{"formula": "SrCaS2O8", "sg": "R-3", "case": "-0.8% uniaxial strain along [0001]", "xc": "MVS", "average electron effective mass [m_0]": 0.50}
{"formula": "W3MoO12", "sg": "No. 8", "xc": "GGA-PBEsol", "remark": "doubtful", "average electron effective mass [m_0]": 0.37}